DFT results

ScTa4Ru5 in P4/mmm, tetragonal was studied in r2SCAN, where its ε1 at 633 nm equals 11 and its imaginary dielectric function ε2(633 nm) equals 18.
Within r2SCAN, Nb3Be3Ga2 in Cmcm, orthorhombic is found to have an ε1 at 633 nm of 4.0 and an imaginary dielectric function ε2(633 nm) of 20.
Within r2SCAN, Ca2PtGa6 in P-3m1, trigonal is found to have an ε1 at 633 nm of -14 and an imaginary dielectric function ε2(633 nm) of 20.
Within r2SCAN, VFeB4 in P6/mmm, hexagonal is found to have an ε1 at 633 nm of -5.3 and an imaginary dielectric function ε2(633 nm) of 31.
Within r2SCAN, Sr4Cu3Zn in Pmm2 is found to have an ε1 at 633 nm of -9.5 and an imaginary dielectric function ε2(633 nm) of 10.
TmAl in Pbcm, orthorhombic was studied in r2SCAN, where its ε1 at 633 nm equals -4.0 and its imaginary dielectric function ε2(633 nm) equals 20.
NbMn2Pt in P4/mmm, tetragonal was studied in r2SCAN, where its ε1 at 633 nm equals 6.4 and its imaginary dielectric function ε2(633 nm) equals 29.
Sc3Mg12Zr in P4/mmm, tetragonal was studied in r2SCAN, where its ε1 at 633 nm equals -4.3 and its imaginary dielectric function ε2(633 nm) equals 17.
Within r2SCAN, Ni4Zn5Ga in C2/m, monoclinic is found to have an ε1 at 633 nm of -9.2 and an imaginary dielectric function ε2(633 nm) of 13.
Y4Rh7P6 in Im-3m, cubic was studied in r2SCAN, where its ε1 at 633 nm equals 8.7 and its imaginary dielectric function ε2(633 nm) equals 18.
Within r2SCAN, Pd8AgGe2 in Immm is found to have an ε1 at 633 nm of -10 and an imaginary dielectric function ε2(633 nm) of 20.
Ag4Au4Sn in I4/mmm was studied in r2SCAN, where its ε1 at 633 nm equals -17 and its imaginary dielectric function ε2(633 nm) equals 9.2.
CaHf2N3 in Immm, orthorhombic was studied in r2SCAN, where its ε1 at 633 nm equals 2.8 and its imaginary dielectric function ε2(633 nm) equals 4.7.
Within r2SCAN, Mg2Pd8Sn in C2/m, monoclinic is found to have an ε1 at 633 nm of -7.5 and an imaginary dielectric function ε2(633 nm) of 18.
MgAu2Bi in P4/mmm, tetragonal was studied in r2SCAN, where its ε1 at 633 nm equals -13 and its imaginary dielectric function ε2(633 nm) equals 32.
Within r2SCAN, PtCu3 in Pm-3m, cubic is found to have an ε1 at 633 nm of -10 and an imaginary dielectric function ε2(633 nm) of 19.